crystal  case  theory  remark  quadrupole coupling C_Q of ¹¹⁵In [MHz]  field-gradient asymmetry η
low-density a-InGaZnO₄ (ρ = 5.53 g/cm³)  In atom (bonded to 5 O; to 6 O without the defect; 2.58 Å from the defect) at interstitial H (charge -1; as a hydroxyl; nearest metals Zn at 2.3 Å, In at 2.6 Å, Zn at 2.9 Å, In at 2.9 Å and Ga at 2.9 Å)  r²SCAN  such values missed their lab check, which had only other elements; a learned potential made the glass; metals trap two of the electrons, and in HSE06 such forms are almost never as stable as charge +1  141  0.84